Computed values

According to PET-OMat-S (machine-learned potential), Lu3Ru2Zn4 [C2/m, monoclinic] has a bulk modulus of 79 GPa. According to rev-vdW-DF2, La2SiBr2 [P-3m1, trigonal] has a bulk modulus of 26 GPa. At the PET-OMat-S (machine-learned potential) level, FeCoPt2Ni4 [P-4m2, tetragonal] shows a bulk modulus of 114 GPa. At the r2SCAN level, B2 VRu [Pm-3m] (started as P4/mmm) shows a bulk modulus of 273 GPa. At the PET-OMAD-S (machine-learned potential) level, Zr4TaN4 [I4/m] shows a bulk modulus of 221 GPa. At the PET-OMat-S (machine-learned potential) level, MgNbFeAl [F-43m, cubic] (in the MgNbRuAl lattice) shows a bulk modulus of 108 GPa. According to MACE-MPA-0 (machine-learned potential), VAu2Ag6 [C2/m, monoclinic] (remark: not the ground state) has a bulk modulus of 90 GPa. At the EAM (force field) level, Ni3Au [Pm-3m] shows a bulk modulus of 146 GPa. At the LDA level, NpN2 [Fm-3m] shows a bulk modulus of 280 GPa. At the HISS level, Mg3BeN2O [P4/mmm, tetragonal] shows a bulk modulus of 143 GPa. At the MACE-MPA-0 (machine-learned potential) level, Ba3CaTi4O10 [I4/mmm, tetragonal] shows a bulk modulus of 117 GPa. According to MACE-MPA-0+D3(BJ) (machine-learned potential), Al6NP3As2 [Pm, monoclinic] has a bulk modulus of 100 GPa. According to r2SCAN, RuGe [P6/mmm, hexagonal] has a bulk modulus of 184 GPa. At the r2SCAN level, Nb3Ni2 [P63/mmc, hexagonal] (in the Nb3Pt2 lattice) shows a bulk modulus of 81 GPa. According to PBEsol, TlNiF3 [Pm-3m, cubic] (in the TlPdF3 lattice) has a bulk modulus of 44 GPa. According to PET-MAD-S 1.6 (machine-learned potential), MgZnIn2 [R-3m] has a bulk modulus of 46 GPa.